Simulation summary

Calculations on the uncharged aqueous species [Mn(H3SiO4)(OH)(H2O)4] (octahedral, sextet, ligand bound by 1 O, protonated at O ×3; ligand, in any protonation state: silicate) with B3LYP-D4/C-PCM with 12 explicit outer waters yield an average distance from manganese to the oxygen donor atoms of the ligand of 2.147 Å, a ⟨r(Mn–OOH)⟩ of 2.116 Å, an average Mn–OH₂ bond length of 2.297 Å, a number of H-bonds donated to outer-shell waters of 9 and a number of H-bonds accepted by the solute from the outer waters of 6.